Ba3Sr4 in I4/mmm / PET-MAD-S 1.6 (machine-learned potential) / elastic tensor component C$_{44}$: 10.82 GPa / Hill-averaged Poisson ratio: 0.315
CaRh2GeP in I4mm / SevenNet-0 (machine-learned potential) / elastic tensor component C$_{44}$: 19.99 GPa / Hill-averaged Poisson ratio: 0.390 / speed of sound (longitudinal, polycrystalline): 4.573 km s⁻¹ / isotropic aggregate V$_{S}$: 1.944 km s⁻¹ / Debye temperature (elastic): 252.7 K